harmonic transition-state theory on rev-vdW-DF2 run on SiH₃CH₃* dissociation into CH₃* and SiH₃* on Ru(0001) (remark: this method missed its lab check on barriers; it probably has a faster way to split; only an estimate, as no saddle converged; a reactant or product has no intact minimum) finished: log10 of the backward rate constant in site⁻¹ s⁻¹ at 300 °C and unit coverages = 5.1
harmonic transition-state theory on optB88-vdW//rev-vdW-DF2 run on F–H bond scission in adsorbed HF on Ir(111) with a F precoverage of 13.6 × 10^14 cm⁻², 1.03 nm² surface supercell (remark: the same calculation in rev-vdW-DF2 missed its lab check on clean surfaces' barriers; only an estimate, as no saddle converged; may be too fast, as any rise to the separated fragments isn't counted; a reactant or product has no intact minimum) finished: log10 of the backward rate constant in site⁻¹ s⁻¹ at 300 °C and unit coverages = 4.0
harmonic transition-state theory on RPBE//rev-vdW-DF2 run on the reaction MoO2Br* → MoO2* + Br* on Si-terminated hexagonal MoSi2(10-11) (remark: the surface itself rearranges) finished: log10 of the backward rate constant in site⁻¹ s⁻¹ at 300 °C and unit coverages = 7.9
harmonic transition-state theory on optB88-vdW//rev-vdW-DF2 run on bond cleavage in BH₃* to yield BH₂* and H* on Rh(111) with an acetylacetonate adlayer of 1.3 ligands nm⁻², 1.57 nm² cell, acac: acetylacetonate (remark: the same calculation in rev-vdW-DF2 missed its lab check on clean surfaces' barriers; a bond is so stretched that an adsorbate may be little more than its pieces) finished: log10 of the backward rate constant in site⁻¹ s⁻¹ at 300 °C and unit coverages = 11.1
harmonic transition-state theory on optB88-vdW//rev-vdW-DF2 run on the reaction Co(CH3CH(CH2)CH3)Cl* → Co(CH3C(CH2)CH3)Cl* + H* on Al/Co-terminated CoAl(110) (remark: the same calculation in rev-vdW-DF2 missed its lab check on barriers; the barrier may be too low, as DFT didn't follow the whole path; the saddle is mainly another motion than the bond's breaking) finished: log10 of the backward rate constant in site⁻¹ s⁻¹ at 300 °C and unit coverages = 3.2
harmonic transition-state theory on r²SCAN+rVV10//rev-vdW-DF2 run on the reaction SiI4* → SiI3* + I* on Si-terminated IrSi(011) (axes b < a < c) (remark: the same calculation in rev-vdW-DF2 missed its lab check on barriers; it probably has a faster way to split; an earlier saddle may be higher; a reactant or product has no intact minimum) finished: log10 of the backward rate constant in site⁻¹ s⁻¹ at 300 °C and unit coverages = -3.8
harmonic transition-state theory on rev-vdW-DF2 run on reaction MoCp2Cl2* + Al(CH3)3* → MoCp2Cl* + Al(CH3)3Cl* on Mo(110) (remark: this method missed its lab check on barriers; a pose with a barely broken bond is lower; the barrier may be far too high, as the path may not begin at the reactant's lowest pose; DFT didn't follow the whole path) finished: log10 of the backward rate constant in site⁻¹ s⁻¹ at 300 °C and unit coverages = -17.1
harmonic transition-state theory on rev-vdW-DF2 run on Br atom transfer from adsorbed TaBr₃ to the Si-terminated TaSi₂(10-12) surface, leaving TaBr₂* (remark: this method missed its lab check on barriers) finished: log10 of the backward rate constant in site⁻¹ s⁻¹ at 300 °C and unit coverages = 9.3
harmonic transition-state theory on RPBE//rev-vdW-DF2 run on SiHOCH(CH₃)₂* dissociation into SiOCH(CH₃)₂* and H* on the Si-terminated C49-TiSi₂(021) surface (a < c < b) finished: log10 of the backward rate constant in site⁻¹ s⁻¹ at 300 °C and unit coverages = 3.2
harmonic transition-state theory on r²SCAN+rVV10//rev-vdW-DF2 run on decomposition of adsorbed Mo(NH)(OH)Cl₂ to adsorbed Mo(OH)Cl₂ and NH over the Mo/N-terminated (001) surface of β-Mo₂N (remark: the same calculation in rev-vdW-DF2 missed its lab check on barriers) finished: log10 of the backward rate constant in site⁻¹ s⁻¹ at 300 °C and unit coverages = 4.2
harmonic transition-state theory on r²SCAN+rVV10//rev-vdW-DF2 run on reaction TiCpCl3* + H* → TiCl3* + CpH* on Al-terminated Al3Ti(110) (remark: the same calculation in rev-vdW-DF2 missed its lab check on barriers; may include the slab's own magnetism; the path may rise further; only an estimate, as no saddle converged) finished: log10 of the backward rate constant in site⁻¹ s⁻¹ at 300 °C and unit coverages = 11.8
harmonic transition-state theory on r²SCAN+rVV10//rev-vdW-DF2 run on reaction Co(tmeda)Cl2* → CoCl2* + tmeda* on Co(0001), tmeda: tetramethylethylenediamine (remark: the same calculation in rev-vdW-DF2 missed its lab check on barriers; a lower path, on which other bonds change too, may exist; the barrier may be far too high, as the path may not begin at the reactant's lowest pose; it probably has a faster way to split; only an estimate, as no saddle converged) finished: log10 of the backward rate constant in site⁻¹ s⁻¹ at 300 °C and unit coverages = 1.8, log₁₀ of the surface reaction probability per collision from the gas phase at 300 °C = 0.0
harmonic transition-state theory on r²SCAN+rVV10//rev-vdW-DF2 run on cyclo[CH(SiI₃)CHCHCHCH](ad) → C5H5(ad) + SiI₃(ad) reaction on the Si termination of TiSi(210) (unit cell with b < c < a) (remark: the same calculation in rev-vdW-DF2 missed its lab check on barriers; an adsorbate has partly split; close to its periodic image, so may depend on the cell's size; a lower minimum than the products' lies just after the saddle) finished: log10 of the backward rate constant in site⁻¹ s⁻¹ at 300 °C and unit coverages = -3.3
harmonic transition-state theory on r²SCAN+rVV10//rev-vdW-DF2 run on reaction I2* → 2 I* on Al-terminated θ-CuAl2(001) (remark: the same calculation in rev-vdW-DF2 missed its lab check on barriers; the path may rise further; only an estimate, as no saddle converged; a reactant or product has no intact minimum) finished: log10 of the backward rate constant in site⁻¹ s⁻¹ at 300 °C and unit coverages = -6.0
harmonic transition-state theory on r²SCAN+rVV10//rev-vdW-DF2 run on the reaction cyclo[CH(SiI2)CHCHCHCH]* → cyclo[CH(SiI)CHCHCHCH]* + I* on Co/Si-terminated CoSi(100) (remark: the same calculation in rev-vdW-DF2 missed its lab check on barriers; the slab's lower magnetic state isn't used) finished: log10 of the backward rate constant in site⁻¹ s⁻¹ at 300 °C and unit coverages = 7.7
harmonic transition-state theory on RPBE//rev-vdW-DF2 run on dissociation of adsorbed C₂H₅ into CH₃CH* and H* on Si-terminated t-WSi₂(112) (tetragonal) (remark: the surface itself rearranges; the barrier may be too low, as DFT didn't follow the whole path) finished: log10 of the backward rate constant in site⁻¹ s⁻¹ at 300 °C and unit coverages = 2.6